Simulation summary

Crystal; Space group; System; observed; Functional; Remark; Result
CoMn; P4/nmm, No. 129; -; -; r2SCAN; -; largest sphere-integrated spin magnetic moment 3.47 Bohr magnetons
OsTlRbCl6; C2, No. 5; -; -; r2SCAN+rVV10; -; modulus of the Os atomic spin moment with SO coupling 1.04 Bohr magnetons
Cu2CdSnSe2S2; Fmm2; holes; -; HSE06 + SOC; -; max. power factor/τ (Seebeck magnitude ≥ 100 μV/K, T = 300 K) 11 ×10¹⁰ W/(m K² s)
Ca2NiN2; I4/mmm; -; -; r2SCAN; -; "mean-field ordering temperature 104 K; bandwidth of spin-wave excitations 39 meV; maximum magnon velocity 13 km s⁻¹"
AlCr2C; R3m, No. 160; -; -; r2SCAN + SOC; -; "magnetocrystalline anisotropy energy per unit volume 0.11 MJ/m³; magnetocrystalline energy 0.015 meV per magnetic atom"
BiSnGaTe; R3m, No. 160; -; -; r2SCAN+rVV10; -; "maximum bismuth nuclear quadrupole resonance (NQR) frequency 9.08 MHz; Vzz(Te) -27.0 ×10²¹ V/m²"
AlMn3O6; P-1, No. 2; -; -; r2SCAN+U; -; average volume per atom 11 A^3/atom
Zn2AuAgCa; Imm2, No. 44; Mössbauer signal from 197Au nuclei; -; r2SCAN; -; "quadrupole splitting (QS) at the Au site -2.14 mm/s; Vzz(Au) -20.1 ×10²¹ V/m²; Au quadrupolar asymmetry parameter ηQ 0.15"
CuAuSb2; Amm2; -; -; r2SCAN; -; "magnitude of CQ(Au) 209 MHz; maximum gold nuclear quadrupole resonance (NQR) frequency 104 MHz"
W2Ag2O7; P-1, No. 2; neutral V_W, site 2i at 0.23 0.25 0.72, W-rich; -; r2SCAN; -; defect formation energy without geometry optimisation 17.31 eV
SmIr3B2; P6/mmm; holes; -; HSE06; -; "Seebeck coefficient S at T = 300 K and doping concentration 1e+18 cm⁻³ -5 μV/K; Seebeck coefficient S at T = 300 K and doping concentration 1e+19 cm⁻³ -5 μV/K; Seebeck coefficient S at T = 300 K and doping concentration 1e+20 cm⁻³ -5 μV/K; Seebeck coefficient S at T = 300 K and doping concentration 1e+21 cm⁻³ -4 μV/K"
BiO4I; Pca21, No. 29; -; -; r2SCAN+rVV10; -; "root-mean-square displacement of bismuth atoms along a at 298 K 0.084 Å; rms displacement of Bi along the b axis at 298 K 0.085 Å; u_rms of Bi along c at 298 K 0.087 Å; root-mean-square displacement of iodine atoms along a at 298 K 0.082 Å; rms displacement of I along the b axis at 298 K 0.073 Å; u_rms of I along c at 298 K 0.080 Å"
A-site-ordered Mn2LaBaO6; -; -; Curie temperature 335 K (A-site-ordered double perovskite, approximate); r2SCAN; -; "TC 337 K; mean-field ordering temperature 400 K; Curie–Weiss temperature 400 K; bandwidth of spin-wave excitations 96 meV; spin stiffness D 353 meV Å²; exchange stiffness 8.3 pJ/m"
LiBiOS; Pca21; -; -; r2SCAN shifted to the HSE06 gap + SOC; -; direct contribution to the absorption coefficient at 589 nm 26 per μm
ScY3O6; Cmc21, No. 36; Y_i, in the growth that favours it most; -; r2SCAN with HSE06 band edges; further charges may be stable; "formation energy at the VBM for charge state +3 -8.36 eV; formation energy at the VBM for charge state +2 -4.69 eV; formation energy at the VBM for charge state +1 -0.22 eV"
GaBa2GeN; P21/m, No. 11; La_Ba, site 2e at 0.2 0.25 0.96, in the growth that favours it most; -; r2SCAN+rVV10 with HSE06 band edges; further charges may be stable; "formation energy at the VBM for charge state +1 -0.10 eV; formation energy at the VBM for charge state 0 0.27 eV"